Crystal & Symmetry & Case & Theory & Surface energy [J/m2] \\
\hline
monoclinic Y₄C₇ & P2₁/c, No. 14 & (102̄) surface plane & r²SCAN & 0.92 \\
orthorhombic RhAs (rhodium monoarsenide) & Pnma, No. 62 & (101) surface plane & PBEsol & 1.04 \\
tetragonal La₂GeS & I4₁/amd, No. 141 & (001) surface plane & r²SCAN & 0.64 \\
rhombohedral Ta₂Nb₃Mo₂ & R3̄m, No. 166 & (101̄7) surface plane & r²SCAN & 2.60 \\
trigonal K₂TeO₃ (potassium tellurite) & P3̄, No. 147 & (0001) surface plane & r²SCAN & 0.24 \\
orthorhombic Mg₇NiTa₁₆O₄₈ & Fmmm, No. 69 & (010) surface plane & r²SCAN & 1.26 \\
triclinic VS₂Cl₂ & P1̄, No. 2 & (101) surface plane & r2SCAN+D4 & 0.18 \\
fluorite-type strontium chloride & Fm3̄m, No. 225 & (111) surface plane & r2SCAN+rVV10 & 0.31 \\